Calculated properties

HfAlC (P3) by DFT (r2SCAN) → mass per unit volume 8.61 g cm⁻³, formation energy with respect to competing phases 51 meV atom⁻¹, crystal binding energy relative to isolated atoms 6.55 eV per atom, N(EF) 0.14 per eV per atom
YTe2 (P4/nmm), spin polarisation off by r²SCAN+rVV10 → mass per unit volume 6.59 g cm⁻³, crystal binding energy relative to isolated atoms 4.49 eV per atom, N(EF) 0.165 per eV per atom
Pt2GaSe5F (C2/m) by r²SCAN+rVV10 → mass per unit volume 7.59 g cm⁻³, formation energy with respect to competing phases 46 meV atom⁻¹, crystal binding energy relative to isolated atoms 4.11 eV per atom
TiWO4 (P-1), spin polarisation off by DFT (r2SCAN) → mass per unit volume 7.74 g cm⁻³, crystal binding energy relative to isolated atoms 6.68 eV per atom
Mg5Be7As8 (C2/m) by r²SCAN+rVV10 → mass per unit volume 3.97 g cm⁻³, formation energy with respect to competing phases 25 meV atom⁻¹, crystal binding energy relative to isolated atoms 3.50 eV per atom
La2MgIn (Fm-3m) by DFT (r2SCAN) → mass per unit volume 5.57 g cm⁻³, formation energy with respect to competing phases 10 meV atom⁻¹, crystal binding energy relative to isolated atoms 3.41 eV per atom, N(EF) 0.85 per eV per atom
BaMgVF6 (P2_1) by r²SCAN+U → mass per unit volume 4.37 g cm⁻³, formation energy with respect to competing phases 75 meV atom⁻¹
W4Fe2Ge (P4/nmm) by DFT (r2SCAN) → mass per unit volume 14.98 g cm⁻³, formation energy with respect to competing phases 60 meV atom⁻¹, crystal binding energy relative to isolated atoms 6.41 eV per atom, N(EF) 0.47 per eV per atom